{"compound": "Ag solute at the (10-12)[1-210] symmetrical tilt grain boundary in hcp Ru", "system": "substituting for Ru 1.3 Å from the boundary plane, one solute atom per 0.69 nm²", "method": "r2SCAN meta-GGA", "remark": "this method missed its lab check", "segregation energy from a substitutional site in bulk Ru (negative if bound) [eV]": -0.32}